Simulation summary

GaAl4Sb5 [Imm2], (100) surface, 8.7 Å film | AM05 (remark: doubtful: it includes the strain energy of another functional's geometry) | γ_surf: 0.59 J/m²
Hf2CN [P4/mmm] | r²SCAN | elastic Debye temperature θD: 560.8 K
ordered AlP0.2As0.8 [Cm, No. 8], neutral V_As (site 1 of 4), 30-atom cell | HSE (remark: doubtful) | total magnetic moment per cell: 1 μB
ordered InP0.125As0.875 [I-42m, No. 121], neutral V_In (next to 3 As and 1 P), 32-atom cell, from the pure elements | GGA-PBEsol | defect formation enthalpy ΔHf: 3.40 eV
NbMoSe2S2 [P-6m2, No. 187], Bi_S, 5.56% Bi | PBE+D3(BJ) | a: 3.291 angstrom | c: 12.38 angstrom | ⟨d⟩ from the doped site to its 3 NNs: 2.853 angstrom | ΔV/V (per-atom volumes): 1.013 %
SnSi5 [I-4m2, No. 119] | PET-MAD-S 1.6 (machine-learned potential) | ΔEf: 0.09 eV per atom
B6N3AsP2 [P31m], (10-10) surface, 13.0 Å film | LDA | γ_surf: -0.06 J/m²
HfNiSi2 [Pmn2_1, No. 31] | GGA-PBE | DOS within ~0.2 eV of EF: 0.282 states/eV per atom
α-SnO [P4/nmm], sheet, 3 layers | LDA | electron affinity (EA): 4.03 eV; vs lab value: SnO (P4/nmm): electron affinity = 3.8 eV (printed film about 4 nm thick, UPS)
TiNbCu4 [Amm2, No. 38] | GGA-PBEsol | a: 4.355 angstrom | cell length b: 8.091 angstrom | c: 4.526 angstrom | density: 8.224 g/cm^3 | avg. NN distance rNN: 2.567 angstrom | minimum interatomic distance: 2.550 angstrom
η2-AlCu [C2/m], neutral Al vacancy (next to 3 Al and 8 Cu), 30-atom cell | GGA-PBEsol | mean outward relaxation of the nearest neighbours around the defect: -0.039 angstrom | greatest distance moved by any host atom: 0.236 angstrom
HfPtSe3Te [Pm] | rev-vdW-DF2 | theoretical bandgap energy: 0.00 eV
ZnSnSbP [Cc, No. 9] | rSCAN (remark: doubtful: it includes the strain energy of another functional's geometry) | ΔE_mix vs. I-42d ZnSnSb2 and I-42d ZnSnP2: 28.07 meV atom⁻¹
L10 AuCu, (110) surface, 6.2 Å film | GGA-PBE | workfunction: 4.88 eV
HfSSe [P3m1, No. 156], neutral V_Se (site 2 of 3), 36-atom cell, from the pure elements | LDA (remark: doubtful: it includes the strain energy of another functional's geometry) | defect formation enthalpy ΔHf: 3.92 eV
ordered Ge0.75Si0.25 [P-6m2, No. 187], neutral V_Ge (next to 1 Ge and 3 Si), 32-atom cell, Si-rich | r²SCAN | defect formation enthalpy ΔHf: 3.39 eV